Calculations on a single Ru adatom on Cu(100) with Ga in a quarter of its top layer with r2SCAN+rVV10 (remark: the added element's arrangement is assumed) yield a nearest-neighbour distance to Ga at the preferred adsorption site of 2.42 angstrom, an adsorption height at the most stable site, measured from the clean surface's topmost atom of 1.55 angstrom, an atoms-in-molecules (AIM) charge at the lowest-energy site of -0.12 e and an abs(m$_s$) of the adatom from Hirshfeld partitioning, lowest-energy adsorption site of 2.03 μ_B.
With r2SCAN+rVV10, we obtain for a lone Ru ad-atom directly on GaAs(110), with no layer in between (remark: it lies within the top layers, so is no ordinary adatom; functionals disagree on its spin) a nearest-neighbour distance to Ga at the preferred adsorption site of 2.54 angstrom, an adsorption height at the most stable site, measured from the clean surface's topmost atom of -0.34 angstrom, an atoms-in-molecules (AIM) charge at the lowest-energy site of -0.03 e and an abs(m$_s$) of the adatom from Hirshfeld partitioning, lowest-energy adsorption site of 1.61 μ_B.